At the DFT (r2SCAN) level, a Ga atom (bonded to 4 O; to 5 O without the defect; 2.07 Å from the defect) at an O vacancy holding one H (charge +1; as H on metal; the missing O was bonded to 3 Ga and 1 Zn; nearest metals Ga at 2.1 Å, Zn at 2.2 Å, Ga at 2.4 Å, Ga at 2.5 Å and Ga at 3.1 Å) in InGaZnO4 (amorphous, low density, 5.53 g/cm³) (remark: such values missed their lab check; a learned potential made the glass; the structure isn't a minimum in HSE06) shows a quadrupole coupling C_Q of ⁷¹Ga of -11.5 MHz and a field-gradient asymmetry η of 0.33.